Simulation summary

uncharged 180° domain wall in an NbOI2-type monolayer of NbOI2, at +2% strain along the metal-oxygen chain axis with the other axis held, started within a pair of chains, two walls per 2 cells by r2SCAN+rVV10 (remark: not checked against measurements; the wall may be at a saddle, and functionals differ widely) → domain wall energy (negative if stripe domains are favored) 1.43 meV/Å, peak polar displacement between the walls normalised to that of the uniformly polarised layer 0.99
uncharged 180° domain wall in a CuInP2S6-type monolayer of CuInP2S6, at +2% biaxial strain, started between two rows of mobile ions, two walls per 2 cells by DFT (PBEsol) (remark: not checked against measurements; the wall may be at a saddle, and functionals differ widely) → domain wall energy (negative if stripe domains are favored) -8.65 meV/Å, peak polar displacement between the walls normalised to that of the uniformly polarised layer 1.03
uncharged 180° domain wall in an NbOI2-type monolayer of NbOBr2, started between two pairs of chains, two walls per 2 cells by DFT (PBEsol) (remark: not checked against measurements; the wall may be at a saddle, and functionals differ widely) → domain wall energy (negative if stripe domains are favored) 0.18 meV/Å, peak polar displacement between the walls normalised to that of the uniformly polarised layer 0.98